[r2SCAN] K3OBr (Pm-3m): ρ_calc = 2.53 g/cm3, E_hull (compound itself excluded from the hull) = 2 meV atom⁻¹, atomization energy per atom = 2.85 eV/atom
[r2SCAN] VAlB (Cmcm): ρ_calc = 4.53 g/cm3, E_hull (compound itself excluded from the hull) = 45 meV atom⁻¹, atomization energy per atom = 5.40 eV/atom, density of states at the Fermi level = 0.52 per eV per atom
[r²SCAN+rVV10] Hf2NbIn (P4/mmm): ρ_calc = 11.36 g/cm3, E_hull (compound itself excluded from the hull) = -3 meV atom⁻¹, atomization energy per atom = 5.89 eV/atom, density of states at the Fermi level = 0.83 per eV per atom
[r2SCAN] CuCdAlS3 (C2221): ρ_calc = 4.04 g/cm3, E_hull (compound itself excluded from the hull) = 21 meV atom⁻¹, atomization energy per atom = 3.80 eV/atom
[r²SCAN+rVV10] PtSn15Te16 (Im-3m): ρ_calc = 6.78 g/cm3, E_hull (compound itself excluded from the hull) = 64 meV atom⁻¹, atomization energy per atom = 3.31 eV/atom, density of states at the Fermi level = 0.26 per eV per atom
[r²SCAN+U] Ra2V3O9 (Cc): ρ_calc = 5.90 g/cm3, E_hull (compound itself excluded from the hull) = 6 meV atom⁻¹
[r2SCAN] PbMgO3 (R3c): ρ_calc = 7.70 g/cm3, E_hull (compound itself excluded from the hull) = -11 meV atom⁻¹, atomization energy per atom = 4.40 eV/atom
[r2SCAN] V5Cr (Cmmm): ρ_calc = 6.51 g/cm3, E_hull (compound itself excluded from the hull) = 15 meV atom⁻¹, atomization energy per atom = 4.43 eV/atom, density of states at the Fermi level = 1.26 per eV per atom
[r2SCAN] Hf2RuOs (Fm-3m): ρ_calc = 15.86 g/cm3, E_hull (compound itself excluded from the hull) = -4 meV atom⁻¹, atomization energy per atom = 7.61 eV/atom, density of states at the Fermi level = 0.14 per eV per atom
[r2SCAN] Rh2In5 (C2/m): ρ_calc = 9.10 g/cm3, E_hull (compound itself excluded from the hull) = 57 meV atom⁻¹, atomization energy per atom = 3.62 eV/atom, density of states at the Fermi level = 0.28 per eV per atom
[r2SCAN] Sc2ZrN (Immm): ρ_calc = 4.41 g/cm3, E_hull (compound itself excluded from the hull) = 106 meV atom⁻¹, atomization energy per atom = 5.63 eV/atom, density of states at the Fermi level = 0.77 per eV per atom
[r²SCAN+U] ZnMo2O4 (Fd-3m): ρ_calc = 6.34 g/cm3, E_hull (compound itself excluded from the hull) = -16 meV atom⁻¹
[r2SCAN] ScIrSb (Pnma): ρ_calc = 10.24 g/cm3, E_hull (compound itself excluded from the hull) = 90 meV atom⁻¹, atomization energy per atom = 5.43 eV/atom, density of states at the Fermi level = 0.42 per eV per atom
[r2SCAN] CrFeCo4Al2 (R-3m): ρ_calc = 7.27 g/cm3, E_hull (compound itself excluded from the hull) = 41 meV atom⁻¹, atomization energy per atom = 4.57 eV/atom, density of states at the Fermi level = 0.39 per eV per atom
[PBEsol] TiNbC2 (R-3m): ρ_calc = 6.53 g/cm3, E_hull (compound itself excluded from the hull) = 5 meV atom⁻¹, density of states at the Fermi level = 0.31 per eV per atom
[r²SCAN+U] PbCu32Hg15O64 (I-4): ρ_calc = 8.41 g/cm3, E_hull (compound itself excluded from the hull) = 63 meV atom⁻¹, density of states at the Fermi level = 0.11 per eV per atom
[r2SCAN] AsIO5 (Cc): ρ_calc = 4.40 g/cm3, E_hull (compound itself excluded from the hull) = 49 meV atom⁻¹, atomization energy per atom = 3.28 eV/atom
[r2SCAN] Th2ZnGa3 (Fmmm): ρ_calc = 9.21 g/cm3, E_hull (compound itself excluded from the hull) = -9 meV atom⁻¹, atomization energy per atom = 4.31 eV/atom, density of states at the Fermi level = 0.39 per eV per atom
[r²SCAN+rVV10] Cs2HgCl2F2 (I4/mmm): ρ_calc = 5.10 g/cm3, E_hull (compound itself excluded from the hull) = -24 meV atom⁻¹, atomization energy per atom = 3.07 eV/atom
[r2SCAN] Hf4Bi3Te (P-6m2): ρ_calc = 11.60 g/cm3, E_hull (compound itself excluded from the hull) = 149 meV atom⁻¹, atomization energy per atom = 4.58 eV/atom, density of states at the Fermi level = 0.70 per eV per atom
[r²SCAN+U] Ca16SnV15O48 (P-1): ρ_calc = 4.38 g/cm3, E_hull (compound itself excluded from the hull) = 8 meV atom⁻¹
[r2SCAN] CaPd2Ga (P6_3/mmc), non-spin-polarized: ρ_calc = 6.95 g/cm3, atomization energy per atom = 4.04 eV/atom, density of states at the Fermi level = 0.391 per eV per atom
[r²SCAN+rVV10] Ruddlesden–Popper Ba3Zr2O7: ρ_calc = 6.14 g/cm3, E_hull (compound itself excluded from the hull) = -1 meV atom⁻¹, atomization energy per atom = 6.76 eV/atom
[r2SCAN] Sc2MgHf (P4/mmm): ρ_calc = 5.19 g/cm3, E_hull (compound itself excluded from the hull) = 5 meV atom⁻¹, atomization energy per atom = 4.05 eV/atom, density of states at the Fermi level = 0.88 per eV per atom
[r²SCAN0] LuHf7O16 (Fm-3m): ρ_calc = 10.74 g/cm3, E_hull (compound itself excluded from the hull) = 143 meV atom⁻¹
[r²SCAN+rVV10] mercuric cyanamide (P2_1/c): ρ_calc = 6.63 g/cm3, E_hull (compound itself excluded from the hull) = 437 meV atom⁻¹, atomization energy per atom = 4.09 eV/atom
[r2SCAN] ScGeO3 (P-31m): ρ_calc = 3.93 g/cm3, E_hull (compound itself excluded from the hull) = 90 meV atom⁻¹, atomization energy per atom = 5.97 eV/atom
[r2SCAN] Lu8Ge3VO20 (P1): ρ_calc = 7.70 g/cm3, E_hull (compound itself excluded from the hull) = 38 meV atom⁻¹, atomization energy per atom = 6.56 eV/atom
[r2SCAN] Ti2VMo2 (R-3m): ρ_calc = 7.30 g/cm3, E_hull (compound itself excluded from the hull) = 41 meV atom⁻¹, atomization energy per atom = 5.13 eV/atom, density of states at the Fermi level = 1.10 per eV per atom
[r²SCAN+rVV10] Rh2InSi (P4/mmm): ρ_calc = 10.01 g/cm3, E_hull (compound itself excluded from the hull) = 21 meV atom⁻¹, atomization energy per atom = 5.46 eV/atom, density of states at the Fermi level = 0.28 per eV per atom
[r2SCAN] Sc2GeO5 (C2/c): ρ_calc = 3.97 g/cm3, E_hull (compound itself excluded from the hull) = -7 meV atom⁻¹, atomization energy per atom = 6.39 eV/atom
[r²SCAN+rVV10] Cu2ZnSnTe2Se2 (P1), no spin: ρ_calc = 5.93 g/cm3, atomization energy per atom = 3.32 eV/atom